DFT results

[r2SCAN meta-GGA] HfZrGe2Sb2 [P4mm]: volume per atom = 20.9 Å³/atom
[r2SCAN meta-GGA] tetragonal FePt5Ag2 [I4/mmm]: volume per atom = 15.4 Å³/atom
[r²SCAN+U] CaTi11O20 [P-1]: volume per atom = 11.1 Å³/atom
[r2SCAN meta-GGA] tetragonal Mg4ZrAg [P4/mmm]: volume per atom = 20.7 Å³/atom
[r2SCAN meta-GGA] tetragonal NbPd12In3 [P4/mmm]: volume per atom = 15.8 Å³/atom
[r2SCAN meta-GGA] monoclinic Hf2ZrFe4As4 [Pm]: volume per atom = 16.6 Å³/atom
[r2SCAN meta-GGA] Nb2Ni7 [C2/m]: volume per atom = 11.9 Å³/atom
[r2SCAN meta-GGA] monoclinic LaAu3Ga2 [C2/m]: volume per atom = 20.4 Å³/atom
[r2SCAN meta-GGA] orthorhombic Ca3Ag2Ga2 [Pbcm]: volume per atom = 24.1 Å³/atom
[r2SCAN meta-GGA] Rb3OsH7 [Fmm2]: volume per atom = 15.4 Å³/atom
[r2SCAN meta-GGA] orthorhombic ScNiPtCu [Pmmm]: volume per atom = 13.9 Å³/atom
[r2SCAN meta-GGA] tetragonal TiRuGa [I4mm]: volume per atom = 14.6 Å³/atom
[r2SCAN meta-GGA] tetragonal Sr2YPd4Sn3 [P-4m2]: volume per atom = 24.0 Å³/atom
[r2SCAN meta-GGA] tetragonal YRh2Sn [I4/mmm]: volume per atom = 18.0 Å³/atom
[r²SCAN+U+rVV10] monoclinic CsTi(C2O4)2·5H2O [P21/m]: volume per atom = 9.7 Å³/atom
[r2SCAN meta-GGA] hexagonal Sc3Ga4Ge2 [P-62m]: volume per atom = 17.8 Å³/atom